crystal & symmetry & case & method & remark & result \\
\hline
MgHg3RhNi & C2/m & at 8 GPa & GGA-PBEsol & - & D(E) averaged from about 0.2 eV below to about 0.2 eV above E_F 0.413 states/eV per atom \\
Nb2CrZn & P4/mmm & using the Nb2MoZn cell parameters & HSE & - & D(E) averaged from about 0.2 eV below to about 0.2 eV above E_F 0.359 states/eV per atom; average Fermi velocity 4.239 10⁵ m/s \\
YMn2GeSi & I4mm & - & HSE & - & D(E) averaged from about 0.2 eV below to about 0.2 eV above E_F 0.235 states/eV per atom; electron spin polarization in an energy window around E_F -26.41 %; maximum local spin moment 4.106 Bohr magnetons \\
BaPtSn3 & I4mm & - & LDA (VWN) & - & D(E) averaged from about 0.2 eV below to about 0.2 eV above E_F 0.357 states/eV per atom \\
Ta3Ir & Pm-3n & - & optB88-vdW & - & D(E) averaged from about 0.2 eV below to about 0.2 eV above E_F 0.442 states/eV per atom \\
OsTlOCl4 & C2/m & (100)-plane biaxial strain: +1% & SCAN+rVV10 & - & D(E) averaged from about 0.2 eV below to about 0.2 eV above E_F 0.443 states/eV per atom \\
WTiSi & Pmmn & - & HSE & - & D(E) averaged from about 0.2 eV below to about 0.2 eV above E_F 0.379 states/eV per atom \\
Mo2RhNi & I4/mmm & - & GGA-PBEsol & doubtful: the average over energy may be far from the value at the Fermi level itself, and can even change the other way & D(E) averaged from about 0.2 eV below to about 0.2 eV above E_F 0.956 states/eV per atom; average Fermi velocity 3.673 10⁵ m/s \\
BaPdNiAl & R3m & - & LDA (VWN) & - & D(E) averaged from about 0.2 eV below to about 0.2 eV above E_F 0.540 states/eV per atom; average Fermi velocity 4.359 10⁵ m/s \\
Mg2Rh6C & Fm-3m & - & r²SCAN & - & D(E) averaged from about 0.2 eV below to about 0.2 eV above E_F 0.679 states/eV per atom \\
Ba2IrCu & R3m & - & SOGGA11 & - & D(E) averaged from about 0.2 eV below to about 0.2 eV above E_F 0.751 states/eV per atom \\
BaScO3 & Pm-3m & - & vdW-DF-cx & - & D(E) averaged from about 0.2 eV below to about 0.2 eV above E_F 1.067 states/eV per atom \\